Calculated properties

γ-cesium lead chloride / HSE06 / computed band gap: 3.18 eV
orthorhombic KBePO₄ (potassium beryllium phosphate) in Pna2₁ / HSE06 / computed band gap: 7.32 eV
AlSbI6 in R-3 / r2SCAN+rVV10 / computed band gap: 1.60 eV
Cl₆Cs₂LuNa double perovskite in Fm3̄m / r2SCAN / computed band gap: 6.00 eV
triclinic MoO₃·H₂O in P1̄ / HSE06 / computed band gap: 4.67 eV
orthorhombic K₂RbSe₃ in Amm2 / r2SCAN+rVV10 / computed band gap: 1.10 eV
layered alpha-lithium aluminate / HSE06 / computed band gap: 8.53 eV
trigonal CFLa₂ in P3̄m1 / PBEsol / computed band gap: 0.00 eV
monoclinic Cu₂GeTe₃ (copper germanium telluride) in Pm / rev-vdW-DF2 / computed band gap: 0.00 eV
monoclinic HO₅Sr₂V in P2₁/c / r2SCAN / computed band gap: 4.23 eV
rhombohedral F₆PbSe in R3̄ / HSE06 / computed band gap: 4.73 eV
trigonal Cu₃RbSe₂ in P3̄m1 / HSE06 / computed band gap: 2.65 eV
rhombohedral BaPb₃S₄ in R3m / r2SCAN+rVV10 / computed band gap: 1.08 eV
Pb5Sn(CO3)6 in Cm / r2SCAN / computed band gap: 3.53 eV
monoclinic In₂Mg₃O₆ in C2/m / HSE06 / computed band gap: 4.15 eV
tetragonal HgF (mercurous fluoride) in I4/mmm / HSE06 / computed band gap: 2.39 eV